DFT results

DFT (r2SCAN) gives V<sub>3</sub>Cr<sub>3</sub>BP<sub>2</sub> in No. 189 an energy of formation of -0.62 eV/atom. hybrid DFT (HSE06) predicts that CrO(OH) in Pmn21 has a net moment of 0.00 μB/atom. r2SCAN+U predicts that MnFeO<sub>3</sub> in No. 9 has a largest altermagnetic splitting of 0.23 eV, a mean altermagnetic splitting of 0.063 eV and a lead of the best altermagnetic order over the best other of 7.1 meV per magnetic atom. DFT (r2SCAN) predicts that Li4Cr2H13 in C2/m has a volume of 8.0 Å³/atom. r2SCAN+rVV10 gives La<sub>3</sub>O<sub>3</sub>TeI in No. 129 an energy of formation of -3.25 eV/atom. hybrid DFT (HSE06) predicts that half-Heusler ScPdBi has a calculated band gap of 0.35 eV. r2SCAN+rVV10 gives CrTiV2O6 in R3 a volume of 10.0 Å³/atom. DFT (r2SCAN) predicts that RhPtSi<sub>2</sub> in No. 11 has an energy of formation of -0.83 eV/atom.